r2SCAN predicts that Mg3Rh4B2 (Cmmm, orthorhombic) has a calculated band-gap energy of 0.00 eV. HSE06 gives SrY2Si3O10 (P-1) a calculated band-gap energy of 6.82 eV. r2SCAN predicts that Nb2Ru5SiB2 (P4/mbm, tetragonal) has a calculated band-gap energy of 0.00 eV. r2SCAN+rVV10 predicts that CePa2O7 (Immm, orthorhombic) has a calculated band-gap energy of 1.09 eV. r2SCAN+U predicts that SrMn2F6 (P-31m) has a calculated band-gap energy of 3.45 eV. r2SCAN+U gives AgCrO4 (P-1, triclinic) a calculated band-gap energy of 0.52 eV. DD-RSH-CAM with spin-orbit coupling gives In7GeIrO8 (F-43m, cubic) a calculated band-gap energy of 1.53 eV. DD-r2SCANH with spin-orbit coupling gives Zn2GeTe4 (I-42m, tetragonal) a calculated band-gap energy of 0.94 eV. HSE06 predicts that Li2TiSiO5 (Pnma) has a calculated band-gap energy of 5.23 eV. HSE06 gives K2PtAs2 (Cmcm, orthorhombic) a calculated band-gap energy of 1.12 eV. r2SCAN+rVV10 predicts that NaBa3In (Cmcm, orthorhombic) has a calculated band-gap energy of 0.00 eV. HSE06 gives RbCO2N5 (Cc, monoclinic) a calculated band-gap energy of 4.19 eV.